Simulation summary

Q: What does PBE give for a Ga_{Co} center in rhombohedral CoAgAl4 in R-3m (1 in 4)?
A: The unit-cell edge length a is 4.180 Å, the cell length c is 20.78 Å, the average distance from the dopant site to its 8 nearest neighbors is 2.642 Å and the relative change in volume per atom is 2.441 %.

Q: What does PBE give for an aluminum(001) slab (4.0 Å film)?
A: The γ_surf is 0.99 J/m2.
As measured, Al (fcc, Fm-3m) has a mean surface energy of 1.14 J/m².

Q: What does LDA give for a v_{O} (q = 0) center (next to 1 Sb and 1 Ta) in trigonal K3TaSb2O9 in P-3m1 (30-atom cell)?
A: The mean outward relaxation of the nearest neighbours around the defect is 0.022 Å and the max. displacement of host atoms is 0.329 Å.

Q: What does PBEsol give for the (100) surface of Mg4ZnO5 in C2/m (8.6 Å film)?
A: The ionization energy is 4.36 eV.

Q: What does PBEsol give for ZrWO5 in Pm?
A: The unit-cell edge length a is 3.884 Å, the b-axis lattice constant is 3.782 Å, the cell length c is 6.561 Å, the theoretical density is 6.176 g/cm^3, the mean nearest-neighbor separation is 1.891 Å and the mean W–neighbor distance (6 nearest neighbors) is 1.918 Å.

Task: estimate the PBE result for a Ti_{Pb} (q = 0) center in tetragonal perovskite lead titanate (30-atom cell) (remark: doubtful: the moment doesn't fit the electron count, so bands are partly filled on this k-mesh).
Answer: net spin magnetisation per cell 1.291 μ_B and maximum spin magnetic moment on a single atom 1.030 μ_B

Task: estimate the LDA result for a rhombohedral BeGeAs2(11-20) slab in R3m (3.8 Å film).
Answer: theoretical minimum direct band gap 1.293 eV

Q: What does PBEsol give for a (101)-cut slab of dicobalt boride (about 8 Å thick, with C for the outermost B)?
A: The vacuum work function is 4.63 eV.

Task: estimate the WC result for a Mg_{Cd} (q = 0) center in tetragonal ordered Mg0.5Cd0.5F2 in P4/mmm (24-atom cell, from the pure elements) (remark: doubtful: it includes the strain energy of another functional's geometry).
Answer: ΔEf -3.73 eV

Q: What does r2SCAN give for cubic ordered Al0.75In0.25P in P-43m?
A: The V/N is 21.7 Å^3/atom.

Q: What does r2SCAN give for a v_{N} (q = 0) center (site 2 of 4) in orthorhombic ordered Zr0.5Ti0.5N in Cmmm (32-atom cell)?
A: The N(E) within ~0.4 eV of EF is 0.391 states/eV per atom.

Q: What does PBE+D3(BJ) give for a freestanding sheet of monoclinic YTaSe6 in Pm (1 layer)?
A: The N(E) within ~0.2 eV of EF is 0.231 states/eV per atom.